r²SCAN+rVV10 predicts that C₁₄H₉IN₄O₂ (P1̄, no. 2) has an E_f of 0.05 eV per atom.
r²SCAN predicts that As₃GaLa₂Pd₄ (P4̄m2, no. 115) has a ρλ product along the least favorable axis of 24.8 ×10⁻¹⁶ Ω m².